Computed values

Task: estimate the ωB97M-V//ωB97X-D3(BJ) result for the gas-phase dissociative electron attachment e⁻ + NbF4(NHtBu) → NbF4 + NHtBu⁻ (remark: not checked against measurements).
Answer: thermochemical threshold energy at 0 K 2.53 eV

Q: What does rev-vdW-DF2 give for the reaction Ir(acac)2* + O* → Ir(CH3C(O)CHC(CH2)O)(acac)* + OH* on Ir(100) (acac: acetylacetonate) (remark: this method missed its lab check; the barrier may be too low, as DFT didn't follow the whole path; the barrier may be far too high, as the path may not begin at the reactant's lowest pose)?
A: The activation barrier from the separately adsorbed reactants is 1.24 eV.

Q: What does optB88-vdW//rev-vdW-DF2 give for SiH₄(ads) → SiH₃(ads) + H(ads) on iPr-amd-precovered (1.3 nm⁻²) Co/Si-terminated CoSi(100) (1.56 nm² cell, iPr-amd: N,N'-diisopropylacetamidinate) (remark: the same calculation in rev-vdW-DF2 missed its lab check on clean surfaces' barriers; the saddle has no imaginary mode on a rigid slab; the saddle is mainly another motion than the bond's breaking; the clean surface's value is doubtful; the clean surface's cell may differ in width)?
A: The energy of the transition state less that on the clean surface, both relative to the gas is -0.12 eV.

Q: What does r2SCAN give for P in an interstitial position in RhSi (#62) (a further low-energy defect structure, host Si dislodged to an off-lattice position by P taking its site, 6 Rh and 2 Si around the P atom, which lies 0.07 Å from the closest ideal Si site) (remark: not checked against measurements; the lowest interstitial has a host atom off its site, which may take a high barrier to reach)?
A: The relative energy (above r2SCAN's most stable site, which has P next to 6 Rh and 2 Si, host Si displaced off the lattice sites; without zero-point energy) is 0.01 eV.

Task: estimate the r2SCAN with a full core hole result for an O atom (neighbours Zn at 1.99 Å (which has 4 O), Zn at 2.09 Å (4 O), In at 2.10 Å (5 O), In at 2.25 Å (6 O); 1.68 Å from the defect) at an O vacancy (charge +2; the missing O was bonded to 2 In and 2 Zn; nearest metals Zn at 1.9 Å, In at 1.9 Å, Zn at 2.0 Å, In at 2.5 Å and Zn at 3.0 Å) in amorphous In-Zn oxide (In:Zn = 1:2) (1 eV broadening, energy scale calibrated to ZnO's measured peak) (remark: not checked against measurements; a learned potential made the glass).
Answer: peak cross-section of the O K-edge absorption (1st of 5 peaks) 0.90 Mb, peak cross-section of the O K-edge absorption (2nd of 5 peaks) 0.88 Mb, peak cross-section of the O K-edge absorption (3rd of 5 peaks) 0.70 Mb, peak cross-section of the O K-edge absorption (4th of 5 peaks) 0.50 Mb and peak cross-section of the O K-edge absorption (5th of 5 peaks) 0.45 Mb

Q: What does ωB97X-D3(BJ) give for gaseous NbF5(PMe3) (name: pentafluoro(trimethylphosphine)niobium)?
A: The largest F-Nb-P angle is 177 degrees.

Q: What does B3LYP-D4/C-PCM give for the aqueous cleavage of the Si-O bond of Si(OSiH3)F2-OSiH3 (a cluster model of SiO2) by water (no further explicit waters, etchant at 1 mol/L, direct path with no adduct) (remark: this method missed its lab check)?
A: The Gibbs energy rise at 25 °C (between the two points that set ωB97M-V's barrier) is 136.7 kJ/mol.

Q: What does r2SCAN-D4//ωB97X-D3(BJ) (ωB97X-V for some structures) give for the gas-phase reaction MoOF4 + Si(OCH3)(OSiH3)3 → Mo(OSi(OSiH3)3)(CH3O)F4 (second reactant: a molecular model of a methoxy group; surface modeled: silica) (remark: not checked against measurements)?
A: The reaction enthalpy at 298 K is -45.9 kJ/mol.

Q: What does LAK on r2SCAN geometries give for a Zn atom (bonded to 4 O at 1.88 to 2.13 Å) in amorphous 2:3:1 indium-gallium-zinc oxide (quenched sample no. 4, free of defects) (remark: such values missed their lab check; a learned potential made the glass; the sign means little, as η is near 1)?
A: The quadrupole coupling C_Q of ⁶⁷Zn is 21.8 MHz.

Q: What does r2SCAN ΔSCF on r2SCAN+rVV10 geometries give for a C atom (in C4H10O2Sb; bonded to 2 H, O and C; C-O 1.44 Å, C-C 1.51 Å) of the adsorbed product of the step O-H* + Sb(OEt)3 → O-Sb(OEt)2* + EtOH on silanol-terminated SiO₂ (α-cristobalite, (101) face) with 4.9 single ≡Si–OH sites per nm² (surface concentration Γ = 0.61 nm⁻²) (remark: its lab check passed, but had no case like this; the product may have lower forms; less sure, as electrons probably drifted into a level that the hole pulls down)?
A: The core-level C 1s binding energy (from the vacuum level of the adsorbate-free surface, calibrated to one measured line) is 291.96 eV.

Q: What does PBEsol give for the band of the in-plane vibration of H bonded to three Rh (the higher in wavenumber of 2 such; 2 modes per cell) at the reacting site after the step H2 → H* + H* (H2 dissociates at a bond to H) on adsorbate-free Rh(111) (A_cell = 1.0 nm²) (remark: such values missed their lab check in r2SCAN+rVV10; the product may have lower forms)?
A: The harmonic wavenumber (intensity-weighted mean) is 847 cm-1.

Task: estimate the r2SCAN+rVV10 result for the reaction Si-O + HCl → Si-Cl + H-O of one molecule with one Si-O bond in amorphous Al2SiO5 (at one 1.61 Å bond picked as typical, with the attacked Si bonded to 4 O, and the leaving O to 2 Si at an angle of 144° to the bond, in the product) (remark: a learned potential made the glass; other bonds change too).
Answer: distance from the attacked Si to the leaving O 3.41 Å, distance from the attacked Si to the molecule's Cl 2.06 Å, distance from the molecule's Cl to the transferred H 2.14 Å and distance from the leaving O to the transferred H 0.98 Å

Task: estimate the HSE06 at r2SCAN's lattice result for a complex of O-site C and Hf-site Ti in HfZrO₄ (#7) (polar orthorhombic phase, alternating Hf and Zr (001) planes, -2 charge state, 4-fold coordinated O site, C1 symmetry).
Answer: bond length C-Ti (at the defect) 1.855 Å

Task: estimate the r2SCAN result for an O vacancy holding two H (charge +2) in amorphous 5:1:3 indium-gallium-zinc oxide (remark: not checked against measurements; a learned potential made the glass; with the core hole its sign may differ; some sites include a lasting rearrangement of the glass).
Answer: scatter (1σ) of the initial-state O 1s binding-energy shift (among 6 sites, each averaged over the O other than a hydroxyl's within 4 Å of the defect, relative to the same atoms without it) 0.06 eV

Task: estimate the RPBE on rescaled r2SCAN geometries result for (0001) cleavage through a layer of substitutional Cu on Ru sites in Ru (#194) (Γ_Cu = 7.9 nm⁻² (1 per 2 primitive 2D cells), cell charge q = 0, cleaved between atomic planes spaced by 2.13 Å) (remark: the same calculation in r2SCAN missed its lab check; may be of another magnetic state).
Answer: change in the relaxed work of separation per Cu atom (its segregation energy from the crystal to the new surface, negative if it embrittles) -0.78 eV and relative change in the relaxed work of separation (from the pure crystal's) -19.9 %

Task: estimate the optB86b-vdW result for a bilayer of H-MoSTe (S-Mo-Te from the bottom) on H-MoSTe (Te-Mo-S from the bottom) in AbA BcB stacking (stacking written from the bottom layer up, anion sites capitalized) (remark: not checked against measurements).
Answer: valence band maximum relative to the vacuum above -3.865 eV and conduction band minimum relative to the vacuum above -3.608 eV

Task: estimate the transition-state theory on r2SCAN+rVV10 result for a single Ag adatom on monolayer 1T-HfSe2 (remark: this method missed its lab check on barriers; may depend on the cell and k-mesh).
Answer: rate per path of hopping in the easiest direction (25 °C) 3.7e+08 s⁻¹, rate per path of hopping in the easiest direction (100 °C) 2e+09 s⁻¹, rate per path of hopping in the easiest direction (250 °C) 1.4e+10 s⁻¹ and rate per path of hopping in the easiest direction (400 °C) 4e+10 s⁻¹

Task: estimate the r2SCAN molecular dynamics result for one impact of a neutral 25 eV Ar atom on GaN(0001), with three Cl for every four top Ga atoms (incident along the normal, aimed at a point 0.1 Å from the highest Ga atom, on a line that passes 1.78 Å from Cl 1.8 Å above the top and 1.85 Å from Cl 1.8 Å above the top, slab at 0 K, depths below the host's highest atom, negative above it) (remark: the total energy wasn't well conserved; one trajectory, not a mean).
Answer: gain in potential energy (at 41.8 fs) 10.87 eV, gain in potential energy (at 46.4 fs) 8.74 eV, gain in potential energy (at 138.4 fs) 14.59 eV, gain in potential energy (at 220.3 fs) 12.41 eV, gain in potential energy (at 270.8 fs) 12.10 eV and gain in potential energy (at 338.2 fs) 11.72 eV

Task: estimate the r2SCAN+rVV10//rev-vdW-DF2 result for Al(CH₃)₃(ads) → Al(CH₃)₂(ads) + CH₃(ads) on Al₃Ti(110) (Al termination, Ti precoverage 17.9 nm⁻²) (lateral cell area: 1.4 nm²) (remark: the same calculation in rev-vdW-DF2 missed its lab check on clean surfaces' barriers; the surface itself rearranges; the program warned about an electronic state; no saddle was found on the path).
Answer: energy of the proposed path's top relative to the gas-phase reactant -3.57 eV

Task: estimate the HSE06 on r2SCAN geometries result for an extra Ru atom in amorphous Y2O3 (charge 0, mean over cells' lowest sites) (remark: not checked against measurements; a learned potential made the glass; the glass settled further in some cells).
Answer: solution energy (against a free Ru atom) -2.37 eV

Q: What does HSE06 ΔSCF on r2SCAN geometries give for an In atom (with a share of the trapped electrons; neighbours O at 2.17, 2.19, 2.20 and 2.25 Å; nearest metal In at 2.94 Å; 1.91 Å from the defect) at an O vacancy holding one H (charge -1; as H on metal; the missing O was bonded to 2 In and 1 Ga; nearest metals In at 1.9 Å, In at 1.9 Å, Ga at 1.9 Å, In at 3.3 Å and Ga at 3.5 Å) in In-Ga-O in the amorphous phase (In:Ga at. ratio 1:2) (remark: not checked against measurements; a learned potential made the glass; metals trap two of the electrons, and in HSE06 such forms are almost never as stable as charge +1; without the cell's charged background, about 0.2 eV higher per unit of positive charge)?
A: The core-level In 3d binding-energy shift (relative to its element's mean in the defect-free film) is -0.32 eV.

Task: estimate the r2SCAN+rVV10 result for the etch step (*Ge)2GeBr2 + HBr(g) → (*Ge)GeBr3 + *GeH (HBr breaking the Ge-Ge back bond; once the site has reacted with 1 HBr) on Br/Ge(100)-(2×1) with Br-Ge-Ge-Br dimers (1.28 nm² slab model) (remark: not checked against measurements; includes the strain of a crowded layer).
Answer: adsorption energy before reaction (negative if bound) -0.24 eV and reaction energy (from the separated reactants to the product) -0.15 eV

Q: What does PBEsol ΔSCF on r2SCAN+rVV10 geometries give for an O atom (bonded to H and C; donating an H bond to O) of intact adsorbed hexafluoroacetylacetone (enol) on pristine In₀.₅Ga₀.₅As (110) facet (surface concentration Γ = 0.69 nm⁻²) (remark: its lab check passed, but had no case like this; the alloy is an ordered stand-in)?
A: The core-level O 1s binding energy (from the vacuum level of the adsorbate-free surface, calibrated to one measured line) is 537.24 eV.

Q: What does r2SCAN give for an O atom (bonded to 3 Ga; 3.25 Å from the defect) at an O vacancy holding one H (charge -1; as H on metal; the missing O was bonded to 3 Ga; nearest metals Ga at 1.4 Å, Ga at 1.9 Å, Ga at 2.0 Å, Ga at 3.2 Å and Ga at 3.5 Å) in amorphous In-Ga oxide (In:Ga = 1:5) (remark: not checked against measurements; a learned potential made the glass; metals trap two of the electrons, and in HSE06 such forms are almost never as stable as charge +1; without the cell's charged background, about 0.2 eV higher per unit of positive charge; with the core hole its sign may differ)?
A: The initial-state O 1s binding-energy shift (relative to its element's mean in the defect-free film) is -0.43 eV and the initial-state O 1s binding-energy shift (relative to the same atom without the defect) is -0.41 eV.

Task: estimate the HSE06 ΔSCF on r2SCAN+rVV10 geometries result for a surface Hf atom (bonded to 4 O, and to 2 O of the adsorbate; 0.8 Å below the adsorbate-free surface's top heavy atom) beside reacted H2O2 (split into HO2 (on Hf) and H (on O)) on clean monoclinic HfO₂(001) slab (surface concentration Γ = 0.95 nm⁻²) (remark: its lab check passed, but had no case like this; the surface is metastable, as it has a lower form; its calibration, in a metal, may not carry over; other products may be lower; less sure for a transition metal in a compound).
Answer: core-level Hf 4f7/2 binding energy (from the vacuum level of the adsorbate-free surface, calibrated to one measured line) 21.99 eV

Task: estimate the r2SCAN result for C on Al's site next to Y on Al's site in α-Al2O3 (R-3c) (charge -1, C1 symmetry, further mode above the host's phonon bands: the 2nd highest of 2, largest on an O with 3 Al as neighbours) (remark: the structure may be metastable in r2SCAN).
Answer: harmonic wavenumber 926 cm-1

Task: estimate the r2SCAN result for a complex of O-site N and Y-site Si in C-type Y₂O₃ (defect charge -2, Y site with CN = 6, host d(Y–O) = 2.25–2.33 Å) (remark: such values missed their lab check).
Answer: initial-state O 1s binding-energy shift from the perfect crystal (one atom 4.0 Å from the defect's centre) -0.46 eV, initial-state O 1s binding-energy shift from the perfect crystal (one atom 4.1 Å from the defect's centre) -0.45 eV and initial-state O 1s binding-energy shift from the perfect crystal (one atom 4.2 Å from the defect's centre) -0.48 eV

Q: What does HSE06-D3//r2SCAN+rVV10 give for MoCl₅ on the Si(100)-(2×1):F surface, one F on every dimer atom (undissociated, 0.85 molecules/nm²) (remark: not checked against measurements; at best metastable, as a reacted form is lower in r2SCAN+rVV10)?
A: The adsorption energy (negative if bound) is -0.75 eV.

Q: What does r2SCAN give for an O atom (bonded to 1 In, 1 Ga and 1 Zn; 2.93 Å from the defect) at interstitial H (charge -1; as a hydroxyl; nearest metals Zn at 2.5 Å, Zn at 2.6 Å, In at 2.8 Å, Ga at 3.0 Å and In at 3.2 Å) in amorphous In-Ga-Zn oxide (In:Ga:Zn = 2:1:3) (remark: such values missed their lab check; a learned potential made the glass; it may ionize in a larger cell; metals trap two of the electrons, and in HSE06 such forms are almost never as stable as charge +1; includes a lasting rearrangement of the glass)?
A: The quadrupole coupling C_Q of ¹⁷O is 4.73 MHz and the field-gradient asymmetry η is 0.86.

Q: What does HSE06 on r2SCAN geometries give for an H atom (neighbours Ga at 1.58 Å (which has 3 O), Ga at 1.99 Å (3 O); nearest O at 2.66 and 2.67 Å) at an O vacancy holding one H (charge 0; as H on metal; the missing O was bonded to 2 Ga and 1 Zn; nearest metals Ga at 1.7 Å, Ga at 1.9 Å, Zn at 2.6 Å, Ga at 3.0 Å and Ga at 3.2 Å) in amorphous 1:2:1 indium-gallium-zinc oxide (remark: not checked against measurements; a learned potential made the glass; it may ionize in a larger cell; this form is never the stable one in HSE06)?
A: The isotropic ¹H hyperfine coupling is 24 MHz, the principal ¹H hyperfine value (smallest in size) is 13.7 MHz, the principal ¹H hyperfine value (middle in size) is 14.1 MHz and the principal ¹H hyperfine value (largest in size) is 44.3 MHz.

Q: What does r2SCAN+rVV10 on rescaled r2SCAN geometries give for Br in an interstitial position in Al₃Sc (#221) (lowest-energy site, kick-out configuration with Br on the Al site, Br coordinated by 9 Al and 4 Sc, host Al displaced from lattice sites, Br from HBr releasing H₂) (remark: not checked against measurements)?
A: The solution energy (without zero-point energy) is 4.63 eV and the solution energy (with zero-point energy from r2SCAN) is 4.62 eV.

Task: estimate the r2SCAN ΔSCF result for a complex of Al-site Zr and Al-site Zr in AlN (charge -2, atom: Zr with 5 N at 2.14 to 2.73 Å and 1 Zr at 2.74 Å, part of the defect) (remark: such values missed their lab check, which had only other elements; less sure, as charge may have moved towards the hole).
Answer: core-level Zr 3d binding-energy shift (relative to Zr on Al's site at charge +1) -4.64 eV and final-state (screening) part of the Zr 3d shift (relative to Zr on Al's site at charge +1) -0.86 eV